a-SiO2 (4.1 OH/nm²), reaction O-H* + SiHCl3 → O-SiCl3* + H2 (first ligand exchange), 1.45 nm² cell by transition-state theory on r2SCAN+rVV10 (remark: this method missed its lab check on barriers; one patch of a glass that a learned potential made) → lg(k/s⁻¹) for passage over the barrier from the adsorbed state at 300 °C 1.3, lg(k/s⁻¹) for passage over the barrier from the adsorbed state at 400 °C 2.8
otherwise H-terminated Si(110), reaction GeH3* + H* → GeH2* + H2(g) (elimination from an adsorbed fragment; the group's H leaves with the other site's H) at two bonded surface atoms (Si-GeH3 and Si-H), 1.25 nm² cell by transition-state theory on HSE06-D3(BJ)//r2SCAN+rVV10 (remark: not checked against measurements; may be too high, as the path was followed without spin) → log10(k/s⁻¹) at 400 °C -4.4, log10(k/s⁻¹) at 600 °C -0.4, log10(k/s⁻¹) at 800 °C 2.2, log10(k/s⁻¹) at 1000 °C 3.9
H-covered Si(001)-2×1, reaction SiCl2(g) + H* → SiHCl2* (insertion in a surface bond) at a surface Ge atom next to Si, 2.36 nm² cell by transition-state theory on HSE06-D3(BJ)//r2SCAN+rVV10 (remark: not checked against measurements) → common logarithm of the rate constant in s⁻¹ for the adsorbed reactant to cross the barrier at 800 °C 9.8, common logarithm of the rate constant in s⁻¹ for the adsorbed reactant to cross the barrier at 1000 °C 10.3